r2SCAN meta-GGA predicts that Ag2MgSiSe4 (Pc) has a magnetic moment of 0.00 μB/atom.